[PBEsol] HfZrGe₂O₈ (I4̄m2, No. 119), +0.8% (100) biaxial strain: theoretical band gap = 4.1 eV
[r²SCAN] Mg₆TiO₈ (Fm3̄m, No. 225), -1.5% uniaxial deformation along [001]: theoretical band gap = 4.1 eV
[r²SCAN] CsRbLi₂Se₂ (P4mm, No. 99), with the lattice vectors of CsRbLi₂S₂: theoretical band gap = 3.0 eV
[r²SCAN] Co6Zn3Si2Ge (Cmmm), +1% biaxial strain in the (001) plane: theoretical band gap = 0.0 eV
[MS0] BaCu2Al (R-3m): theoretical band gap = 0.0 eV
[HISS] Hf2PdIn (P4/mmm), on the lattice of Hf2CuIn: theoretical band gap = 0.0 eV
[DD-r2SCANH+SOC] Sr₂CdSb₂ (Cmc2₁, No. 36): theoretical band gap = 1.3 eV
[HSEsol] Ta₂ZnAl (Amm2, No. 38), +3% (001) biaxial strain: theoretical band gap = 0.0 eV
[HSE12] AlBP₂ (P3m1, No. 156), at 3 gigapascals: theoretical band gap = 1.3 eV
[RS-DDH] ZrRhBi (F-43m), +2% biaxial strain in the (001) plane: theoretical band gap = 1.1 eV
[LDA] NiAlF₆ (C2/m, No. 12), with the lattice vectors of PtAlF₆: theoretical band gap = 0.5 eV
[HSEsol] TiNb₂Ga (P4₂/mmc, No. 131): theoretical band gap = 0.0 eV